[PBEsol] titanium nitride (TiN): average DOS within approximately ±0.2 eV of the Fermi level = 0.406 states/eV per atom, ⟨v_F⟩ = 7.272 10⁵ m/s, arithmetic mean of the Voigt and Reuss shear moduli = 204.3 GPa, Young's modulus E in the Hill approximation = 499.8 GPa, elastic modulus C11 = 649.0 GPa, elastic modulus C12 = 126.9 GPa; vs observed: shear modulus 210 GPa (polycrystal, 298 K), Young's modulus 350 GPa, C11 625 GPa (cubic), C12 165 GPa (cubic)
[PBE] ordered SnSe0.5Te0.5 (#166): volume per atom = 30 A^3/atom